First-principles data

Q: What does HSE give for C10H14FeN4O12 in P-1 (at 2 GPa)?
A: The net magnetization is 0.1 Bohr magnetons per atom.

In experiments on unstrained Co2TaAl (L2_1, Fm-3m), the saturation moment per atom is 0.375 μB.
Q: What does mBEEF give for Co2TaAl in P4/mmm (on the lattice of Ti2TaAl)?
A: The net magnetization is 0.6 Bohr magnetons per atom.

Task: estimate the PBE+U result for CuNiV2O7 in C2.
Answer: net magnetization 0.0 Bohr magnetons per atom

Q: What does GGA-PBEsol give for Mn3Sn in P63/mmc (pressure: 2 GPa)?
A: The net magnetization is 1.2 Bohr magnetons per atom.

Q: What does vdW-DF2 give for Pd2Ni in P-3m1?
A: The net magnetization is 0.5 Bohr magnetons per atom.

Q: What does BEEF-vdW give for Sc3HfCo4 in Pmmm (-1.5% biaxial strain in the (001) plane)?
A: The net magnetization is 0.2 Bohr magnetons per atom.

Task: estimate the HSE result for BaOsF6 in R-3m (pressure: 10 GPa).
Answer: net magnetization 0.2 Bohr magnetons per atom

Task: estimate the r²SCAN result for CoPtNi in P3m1 ((11-20)-plane biaxial strain: +3%).
Answer: net magnetization 1.0 Bohr magnetons per atom